SOGGA run on (11-20)-oriented hexagonal Ti4C2PSe surface in P-6m2, No. 187, film 6.4 angstroms in thickness finished: DOS near EF (about ±0.2 eV) = 0.549 states/eV per atom
r2SCAN run on CaMgAu2, (10-10)-cut slab, thickness t ≈ 9 Å (ordered-cell indices), Zn substitution at the outermost Au sites finished: DOS near EF (about ±0.2 eV) = 0.521 states/eV per atom
PBEsol+D4 run on (100)-oriented tetragonal UBiTe surface in P4/nmm, No. 129, film 10.9 angstroms in thickness finished: DOS near EF (about ±0.2 eV) = 2.498 states/eV per atom, spin polarisation in the vicinity of the Fermi level = 95.86 %, highest spin magnetic moment among all atomic sites = 2.417 μ_B
r2SCAN+rVV10 run on cubic ScIrCoSn in F-43m, No. 216 finished: DOS near EF (about ±0.2 eV) = 0.308 states/eV per atom, mean carrier speed at the Fermi energy = 5.563 10⁵ m/s, spin polarisation in the vicinity of the Fermi level = 65.81 %, highest spin magnetic moment among all atomic sites = 1.396 μ_B
PBEsol run on TaCuZn2, (110) film, about 8 Å thick finished: DOS near EF (about ±0.2 eV) = 0.450 states/eV per atom
rev-vdW-DF2 run on tetragonal Hf5In in P4/mmm, No. 123 finished: DOS near EF (about ±0.2 eV) = 1.172 states/eV per atom
HISS run on (10-10)-oriented hexagonal Zr3PdAu2Zn3 surface in P-62m, No. 189, film 6.4 angstroms in thickness finished: DOS near EF (about ±0.2 eV) = 0.689 states/eV per atom
r2SCAN+SOC run on Au3InSb2 in I4/mmm, (110) surface, 5.6 Å film finished: DOS near EF (about ±0.2 eV) = 0.555 states/eV per atom
PBEsol run on IrIn2, (110) film, about 9 Å thick, with Zn for the outermost In (remark: doubtful) finished: DOS near EF (about ±0.2 eV) = 0.507 states/eV per atom
PBEsol run on (11-20)-oriented rhombohedral LiRuO3 surface in R3c, No. 161, film 5.0 angstroms in thickness finished: DOS near EF (about ±0.2 eV) = 0.575 states/eV per atom
LDA+SOC run on (11-20)-oriented trigonal U2PN2 surface in P-3m1, No. 164, film 3.7 angstroms in thickness (remark: doubtful: the cells may be in different spin or electronic states, so their differences needn't come from the stated change) finished: DOS near EF (about ±0.2 eV) = 2.223 states/eV per atom, highest spin magnetic moment among all atomic sites = 0.949 μ_B, maximum absolute local orbital moment = 1.694 μ_B
r2SCAN+SOC run on (11-20)-oriented rhombohedral V3Mo2 surface in R-3m, No. 166, film 8.5 angstroms in thickness finished: DOS near EF (about ±0.2 eV) = 1.051 states/eV per atom
HSE06 run on (10-10)-oriented hexagonal Ti2Si surface in P-62m, No. 189, film 5.9 angstroms in thickness finished: DOS near EF (about ±0.2 eV) = 0.918 states/eV per atom
PBEsol run on (110)-oriented tetragonal Ru4FeAl5 surface in P4/mmm, No. 123, film 4.2 angstroms in thickness finished: DOS near EF (about ±0.2 eV) = 1.112 states/eV per atom, spin polarisation in the vicinity of the Fermi level = 4.30 %, highest spin magnetic moment among all atomic sites = 2.225 μ_B
r2SCAN+D3(BJ) run on rhombohedral InSb2Se in R3m, No. 160, isolated sheet, 3L finished: DOS near EF (about ±0.2 eV) = 0.371 states/eV per atom
v2-sregTM run on (11-20)-oriented hexagonal Mg6Y2Zr surface in P6/mmm, No. 191, film 8.9 angstroms in thickness finished: DOS near EF (about ±0.2 eV) = 1.214 states/eV per atom
r2SCAN run on rhombohedral tin sesquiselenide (Sn2Se3) in R-3c, No. 167, (10-11) surface, film 8.7 angstroms in thickness finished: DOS near EF (about ±0.2 eV) = 0.464 states/eV per atom
PBEsol run on trigonal Ce2O2S in P-3m1, No. 164 finished: DOS near EF (about ±0.2 eV) = 2.107 states/eV per atom, spin polarisation in the vicinity of the Fermi level = 85.83 %, highest spin magnetic moment among all atomic sites = 0.760 μ_B
r2SCAN run on (110)-oriented tetragonal IrRhGe4 surface in I41/amd, No. 141, film 4.2 angstroms in thickness finished: DOS near EF (about ±0.2 eV) = 0.439 states/eV per atom
PBEsol run on (010)-oriented orthorhombic Rh2B surface in Pnma, No. 62, film 5.7 angstroms in thickness finished: DOS near EF (about ±0.2 eV) = 1.157 states/eV per atom
HSE06 run on ordered CoGa0.5Al0.5, (110)-cut slab, slab thickness of about 8 Å finished: DOS near EF (about ±0.2 eV) = 0.323 states/eV per atom
vdW-DF3-opt1 run on tetragonal Pd4Te in P-421c, No. 114 finished: DOS near EF (about ±0.2 eV) = 0.421 states/eV per atom
optB88-vdW run on Sc2Pt2Ga3Al in Cm, (010) surface, 8.4 Å film finished: DOS near EF (about ±0.2 eV) = 0.503 states/eV per atom
PBEsol run on Au4Ag3In2, (001)-cut slab, thickness t ≈ 8 Å (ordered-cell indices), Sn substitution at the outermost Ag sites finished: DOS near EF (about ±0.2 eV) = 0.371 states/eV per atom